Calculated properties

At the PBE+D3(BJ) level, Bi<sub>3</sub>S<sub>3</sub>SbTe<sub>3</sub> in Pm, #6 shows a cell volume per atom of 28.9 Å^3/atom.
At the PBE+D3(BJ) level, a neutral indium-on-gallium antisite (site 2 of 4) in ordered In<sub>0.2</sub>Ga<sub>0.8</sub>As in Cm, #8 (30-site supercell) shows a computed highest occupied to lowest unoccupied eigenvalue gap of 0.000 eV.
According to PW91, Cl<sub>3</sub>Mg<sub>2</sub>PSn in P4/mmm, #123 has a density of states within about 0.4 eV of the Fermi energy of 0.122 states/eV per atom.
According to DFT (LDA), the (001) surface of MoSi2-type Au2Al in I4/mmm (8.7 Å film) has a density of states within about 0.2 eV of the Fermi energy of 0.336 states/eV per atom.
At the HSE06@PBE level, a free-standing 2D crystal of lead monoselenide in Cmcm, #63 (number of layers: 3) shows an ionization energy of 4.72 eV.
At the DFT-PBEsol level, an osmium diselenide(010) slab in Pnnm, #58 (slab thickness = 14.9 Å) shows a surface energy per unit area of 1.40 J/m^2.
At the SevenNet-0 (machine-learned potential) level, a rutile iridium(IV) oxide(100) slab (slab thickness = 9.1 Å) shows a surface energy per unit area of 1.12 J/m^2.
According to DFT (LDA), a chlorine dopant on an iodine site (next to 3 Mn) in I<sub>4</sub>MnPb in R-3m, #166 (on 1 of 16 sublattice sites) (remark: doubtful: it includes the strain energy of another functional's geometry) has a substitutional energy of -0.42 eV.
At the optB86b-vdW level, an AsGaInN(11-20) slab in P3m1, #156 (slab thickness = 3.7 Å) shows an ionization energy of 5.44 eV.
According to rev-vdW-DF2, a sheet of 1T-HfSe2 in P-3m1 (4 layers) has a m<sub>e</sub>* of 0.32 mₑ.
At the DFT-PBE level, a thin film exposing the (001) face of Al<sub>2</sub>CuMg (~7 Å thick) shows a density of states within about 0.2 eV of the Fermi energy of 0.474 states/eV per atom.
According to DFT-PBEsol, a neutral vacancy on the arsenic sublattice in ordered Ga<sub>0.5</sub>Al<sub>0.5</sub>P<sub>0.75</sub>As<sub>0.25</sub> in Amm2, #38 (32-site supercell) has a computed largest spacing between adjacent energy levels near the Fermi level of 0.520 eV and a computed highest occupied to lowest unoccupied eigenvalue gap of 0.000 eV.
At the GFN1-xTB (tight binding) level, ordered GaP<sub>0.75</sub>As<sub>0.25</sub> in Pmm2, #25 shows a cell volume per atom of 22.8 Å^3/atom.
According to DFT-PBEsol, InLiO in P4/mmm has a cell parameter a of 2.983 angstrom and a lattice parameter c of 4.461 angstrom.
According to HSE06@PBE, ordered SnSe<sub>1.25</sub>S<sub>0.75</sub> in Cm, #8 has a computed E<sub>gap</sub> of 1.41 eV.
At the DFT-PBEsol level, a diiron silicide(10-10) slab in P-3m1, #164 (slab thickness = 6.7 Å) (remark: doubtful) shows a magnetic moment of 1.02 μ_B/atom.
According to MACE-MPA-0 (machine-learned potential), a CoNi<sub>2</sub>Si<sub>6</sub>(10-10) slab in P-3m1, #164 (slab thickness = 13.2 Å) has a surface energy per unit area of 1.43 J/m^2.
At the LAK level, a neutral vacancy on the germanium sublattice (site 3 of 3) in ordered NbMoGe<sub>1.5</sub>Si<sub>2.5</sub> in Amm2, #38 (36-site supercell, all Δμ = 0 relative to the elemental phases) (remark: doubtful: it includes the strain energy of another functional's geometry) shows a defect formation energy of 2.31 eV.
At the MACE-MPA-0 (machine-learned potential) level, ordered SnS<sub>1.25</sub>Te<sub>0.75</sub> in R3m, #160 shows an incompressibility of 28 GPa.
According to LAK, a tungsten dopant on a tantalum site in ordered LiTa<sub>0.5</sub>Nb<sub>0.5</sub>O<sub>3</sub> in R3, #146 (on 1 of 4 sublattice sites) (remark: doubtful) has a total spin moment per cell of 0.333 μB and a maximum local spin moment of 0.237 μB.
At the DFT (LDA) level, a hafnium dopant on a tungsten site in C<sub>3</sub>Mo<sub>2</sub>W in P-6m2, #187 (on 1 of 4 sublattice sites) shows a substitutional energy of 0.72 eV.
At the MEAM (force field) level, a Co<sub>2</sub>Pd(10-10) slab in P-3m1, #164 (slab thickness = 6.8 Å) shows a surface energy per unit area of 2.01 J/m^2.
At the DFT-PBE level, AlF<sub>6</sub>Y in P4/mmm, #123 (remark: doubtful: it includes the strain energy of another functional's geometry) shows an excess enthalpy over a mechanical mixture of Pm-3m YF<sub>3</sub> and Pm-3m AlF<sub>3</sub> of 56.15 meV atom⁻¹.
At the DFT-PBEsol level, an AlInO<sub>3</sub>(11-20) slab in R3c, #161 (slab thickness = 10.3 Å) shows a computed smallest direct gap of 1.829 eV.
According to DFT-r2SCAN, a monoclinic yttrium(III) oxide(100) slab in C2/m, #12 (slab thickness = 11.3 Å) has a computed E<sub>gap</sub> of 4.06 eV. In experiments on bulk Y2O3 (Ia-3), the band gap is 5.6 eV (approximate value).
At the PET-OMAD-S (machine-learned potential) level, Ge2SnN4 in Pm shows a ΔH<sub>f</sub> of -0.02 eV per atom.
At the DFT-PBEsol level, N<sub>2</sub>NbV in P-6m2, #187 shows a density of states within about 0.2 eV of the Fermi energy of 0.170 states/eV per atom and a ⟨v<sub>F</sub>⟩ of 2.464 10⁵ m/s.
At the DFT-r2SCAN level, a thin film exposing the (10-10) face of ordered W<sub>0.5</sub>Mo<sub>0.5</sub>Ge (approximately 8 Å thick, with P on the outermost Ge sites) shows a computed E<sub>gap</sub> of 0.00 eV.
According to DFT-PBEsol, LuO<sub>7</sub>Si<sub>2</sub>Y in C2, #5 has a harmonic average of the effective mass of holes over crystal directions of 2.574 mₑ.
At the DFT-PBEsol level, a BiSb<sub>3</sub>SeTe<sub>5</sub>(010) slab in Cm, #8 (slab thickness = 8.5 Å) shows a surface energy per unit area of 0.38 J/m^2.
According to HSE06@PBE, the (111) surface of Cs2SeBr6 in Fm-3m (18.5 Å film) has an electron affinity χ of 3.99 eV.
According to DFT-PBEsol, a neutral vacancy on the barium sublattice in Ba<sub>2</sub>MnO<sub>6</sub>Ti in Fm-3m, #225 (30-site supercell, all Δμ = 0 relative to the elemental phases) (remark: not the ground state; doubtful) has a defect formation energy of 8.55 eV.